formula  space group  system  method  lowest static frequency in the superlattice at 300 K by SCPH in a potential corrected to r2SCAN [cm⁻¹]  static frequency of the softest mode that doubles the cell at 300 K by SCPH in a potential corrected to r2SCAN [cm⁻¹]  static frequency of the lowest optical mode at Γ at 300 K by SCPH in a potential corrected to r2SCAN [cm⁻¹]  anharmonicity σ, with zero-point motion, at 300 K by SCPH in a potential corrected to r2SCAN  volume at 300 K by SCPH in a potential corrected to r2SCAN [Å³ per atom]  vibrational free energy at 300 K by SCPH in a potential corrected to r2SCAN [meV per atom]
Sc2Ru12P7  No. 174  temperature: 300  self-consistent phonons (a learned potential corrected by r²SCAN, on DFT's structure as the potential relaxed it when warm)  55  55  94  0.17  13.94  9.1
Sc2SbS  No. 166  temperature: 300  self-consistent phonons (a learned potential corrected by r²SCAN, on DFT's structure as the potential relaxed it when warm)  65  76  165  0.22  21.57  -13.1